First-principles data

Si on Al's site next to Ti on Al's site in wurtzite AlN [P63mc] (charge 0, spin 1, about C1 symmetry, nucleus: Si with 4 N at 1.72 to 1.79 Å, part of the defect, 3.17 Å from the atom with the most spin) was studied in HSE06 (remark: the isotropic part lacks core polarization), where its isotropic ²⁹Si hyperfine coupling a equals -18.0 MHz and its axial ²⁹Si hyperfine coupling b (A∥ = a + 2b) equals -0.66 MHz.

Within DD-PBE0 on HSE06 geometries, a N–Ti defect pair (N_{C}–Ti_{Si}) in 4H-CSi (4H polytype, charge 0, spin 1/2, on the hexagonal site of C and the quasi-cubic site of Si, about Cs symmetry, nucleus: Si with 4 C at 1.83 to 1.90 Å, 3.11 Å from the atom with the most spin, mean of 2 alike) (remark: rough, as it's sensitive to the k-mesh; the isotropic part lacks core polarization) is found to have an isotropic ²⁹Si hyperfine coupling a of -30.3 MHz and an axial ²⁹Si hyperfine coupling b (A∥ = a + 2b) of -1.43 MHz.

Si on N's site next to Ti on Si's site in beta-Si3N4 [P63/m] (charge +2, spin 3/2, on the N site with 3 Si at a mean 1.74 Å, about Cs symmetry, nucleus: Si with 4 N at 1.73 to 1.74 Å, 4.85 Å from the atom with the most spin, mean of 2 alike) was studied in PBEsol on HSE06 geometries (remark: the ground state is unsure; the isotropic part lacks core polarization), where its isotropic ²⁹Si hyperfine coupling a equals -6.04 MHz and its axial ²⁹Si hyperfine coupling b (A∥ = a + 2b) equals -0.50 MHz.

Within HSE06, a C–Zr defect pair (C_{O}–Zr_{Si}) in low quartz (O2Si) (charge +1, spin 1/2, about C1 symmetry, nucleus: Si with 4 O at 1.59 to 1.65 Å, 2.73 Å from the atom with the most spin) (remark: a lower, rearranged state exists; the isotropic part lacks core polarization) is found to have an isotropic ²⁹Si hyperfine coupling a of -3.76 MHz and an axial ²⁹Si hyperfine coupling b (A∥ = a + 2b) of -1.41 MHz.

An Al–Y defect pair (Al_{Si}–Y_{Zr}) in zircon-type O4SiZr (charge -1, spin 1/2, about Cs symmetry, nucleus: Si with 4 O at 1.62 to 1.63 Å, 3.41 Å from the atom with the most spin) was studied in HSE06 (remark: the isotropic part lacks core polarization), where its isotropic ²⁹Si hyperfine coupling a equals 0.74 MHz and its axial ²⁹Si hyperfine coupling b (A∥ = a + 2b) equals -0.31 MHz.

Within PBEsol on HSE06 geometries, a Ti dopant on a Hf site (Ti_{Hf}) in HfO4Si [I4_1/amd] (charge -2, spin 1, about Cs symmetry, nucleus: Si with 4 O at 1.60 to 1.64 Å, 3.66 Å from the atom with the most spin, mean of 2 alike) (remark: the isotropic part lacks core polarization) is found to have an isotropic ²⁹Si hyperfine coupling a of -1.75 MHz and an axial ²⁹Si hyperfine coupling b (A∥ = a + 2b) of 0.32 MHz.

Within PBEsol on HSE06 geometries, a Si–vacancy defect pair (Si_{Y}–V_{Y}) in cubic O3Y2 [Ia-3] (charge -1, spin 1/2, on the Y site with 6 O at a mean 2.28 Å and the Y site with 6 O at a mean 2.28 Å, about C1 symmetry, nucleus: Si with 4 O at 1.65 to 1.69 Å, part of the defect, 3.04 Å from the atom with the most spin) (remark: this charge is never the stable one; the isotropic part lacks core polarization) is found to have an isotropic ²⁹Si hyperfine coupling a of 4.48 MHz and an axial ²⁹Si hyperfine coupling b (A∥ = a + 2b) of -0.48 MHz.

Within PBEsol on HSE06 geometries, a B–Te defect pair (B_{Si}–Te_{Si}) in diamond cubic Si [Fd-3m] (charge 0, spin 1/2, about Cs symmetry, nucleus: Si with 4 Si at 2.36 Å, 4.5 Å from the atom with the most spin) (remark: the cell is far too small for this state; sensitive to the k-mesh; the isotropic part lacks core polarization) is found to have an isotropic ²⁹Si hyperfine coupling a of -20.7 MHz and an axial ²⁹Si hyperfine coupling b (A∥ = a + 2b) of 0.08 MHz.